First-principles data

Compound, Symmetry, Method, Remark, Result
NaYS₂(101̄4) (R3̄m) grown on TaON(111) (P2₁/c), -, r²SCAN+rVV10, -, separation work 0.792 J/m^2; minimum atom–atom distance between film and substrate 2.26 Å; interface dipole potential -0.655 eV
MoP₂(010) (Cmc2₁) grown on Ca₂SiO₄(110) (Pnma), -, r²SCAN+rVV10, -, minimum atom–atom distance between film and substrate 2.95 Å; interface dipole potential 1.86 eV
SrNb₄O₆(001) (P4/mmm) grown on As₂Se₃(010) (P2₁/c), -, r²SCAN+rVV10, this method failed a lab check: work of separation, separation work 0.947 J/m^2
rhombohedral Ca₂Sn₃O₈, R3̄m, a fit to the RPA's screening (on r²SCAN's bands), -, screening wavenumber 1.39 Å⁻¹
R-3m B6P(10-11) on Fm-3m MgO(100), -, r²SCAN+rVV10 with HSE06 band edges, -, band offset VBM(B₆P) − VBM(MgO) -0.679 eV; band offset CBM(B₆P) − CBM(MgO) -4.17 eV
V(110)/TiO₂(101) (rutile structure) stack, -, r²SCAN+rVV10 with HSE06 band edges, -, Schottky barrier Φ_n 0.439 eV
trigonal Nb₃Fe₈Al, P3m1, r²SCAN, -, volume 13.4 Å³ per atom
CaCN₂(011̄2) (R3̄m) deposited on B₆As(101̄1) (R3̄m), -, r²SCAN+rVV10 with HSE06 band edges, -, band offset VBM(CaCN₂) − VBM(B₆As) -0.810 eV; band offset CBM(CaCN₂) − CBM(B₆As) 0.653 eV
Al(100) (Fm3̄m) grown on Sb₂Se₃(100) (Pnma), -, r²SCAN+rVV10, this method failed a lab check: work of separation, separation work 0.792 J/m^2
orthorhombic Sr₃Al₂Sn₂, Immm, r²SCAN, -, formation energy per atom -0.62 eV/atom
Ir(111) (Fm3̄m) grown on RbCl(100) (Fm3̄m), -, r²SCAN+rVV10, this method failed a lab check: work of separation, separation work 0.477 J/m^2
CdTe(110) covered by HfGe₂, -, r²SCAN with HSE06 band edges, this method failed a lab check: a barrier's change between two contacts on one III–V crystal; this method failed a lab check: a barrier's change between two nitrides or other such compounds on Si or Ge, Schottky barrier Φ_n 0.297 eV; Schottky barrier Φ_p 0.946 eV